First-principles data

tetragonal BaCaPd$_{4}$As$_{4}$ (I4/mmm) | DFT-LDA | near-Fermi-level density of states (DOS, window half-width ≈ 0.4 eV) 0.465 states/eV per atom
monoclinic Ga$_{5}$AlAs$_{6}$ (Cm), Sn$_{Ga}$ (site 3 of 3), x_Sn = 6.67% | GGA-PBE | lattice parameter a 7.100 Å | cell parameter along the b axis 12.30 Å | lattice parameter c 7.126 Å | avg. dopant–NN distance (4 neighbors) 2.656 Å | atomic volume change ΔΩ/Ω$_{0}$ 2.325 %
hexagonal Co$_{3}$Si (P6$_{3}$/mmc), (0001) surface plane, 3.9-Å-thick slab | GGA-PBEsol | magnetic moment 1.02 μB per atom
orthorhombic WMo$_{3}$O$_{12}$ (Amm2), isolated sheet, 1 ML | r2SCAN+rVV10 | cleavage energy E$_{cl}$ 0.40 J/m²
Nb2SSe3 (P3m1) | PBE+D3(BJ) | lattice parameter a 3.393 Å | lattice parameter c 12.42 Å
tetragonal TaNbN (P4/nmm), (100) surface plane, 4.7-Å-thick slab | GGA-PBEsol | near-Fermi-level density of states (DOS, window half-width ≈ 0.2 eV) 0.796 states/eV per atom
InAlAsSb (P3m1), Ge substituting for Al (site 3 of 3), 1 in 9 | r2SCAN+rVV10 | calculated HOMO-LUMO gap 0.000 eV
Sc2InAlGaN5 (Cm) | PET-OMAD-S+D3(BJ) (machine-learned potential) | E$_{f}$ -1.16 eV per atom
WGe2 (I4/mmm), (100) surface, 8.3 Å film | r2SCAN+rVV10 | work function Φ 4.92 eV
HfTiSSe3 (Pm) | PBE+D3(BJ) | V/N 21.8 Å³ per atom
monoclinic TiGeAs$_{2}$O (P2$_{1}$) | MACE-MPA-0 (machine-learned potential) (remark: doubtful: it relaxed to a cell whose proportions differ from the given one's by over 8%) | compression modulus 21 GPa
Ti2SiGe (P2/m), Zn substituting for Ge, under +1.5% of biaxial strain in the (001) plane (on the ordered crystal's own axes), 1 in 6 | GGA-PBEsol | near-Fermi-level density of states (DOS, window half-width ≈ 0.4 eV) 0.635 states/eV per atom
Ga2AlNP2 (P3m1), (11-20) surface, 5.5 Å film | WC (remark: doubtful: it includes the strain energy of another functional's geometry) | γ$_{surf}$ 0.82 J/m²
rhombohedral MoF$_{3}$ (R$\bar{3}$c), W$_{Mo}$, 1/8 substitution | HSE06@PBE | calculated largest gap near E$_{F}$ 2.880 eV | calculated HOMO-LUMO gap 2.880 eV | total magnetic moment per cell 0.000 Bohr magnetons | maximum local spin moment 2.347 Bohr magnetons
tetragonal In$_{5}$AlP$_{6}$ (P$\bar{4}$m2) | GGA-PBE | calculated largest gap near E$_{F}$ 0.765 eV | calculated HOMO-LUMO gap 0.765 eV
HfO2 (Pbca), (001) surface, 10.1 Å film | vdW-DF-cx (remark: doubtful: it includes the strain energy of another functional's geometry) | γ$_{surf}$ 2.01 J/m²